DFT results

[DD-r2SCANH with spin-orbit coupling] Cu2GaBSe4 [#82]: excess of the least direct gap over the band gap by DD-r2SCANH = 0.00 eV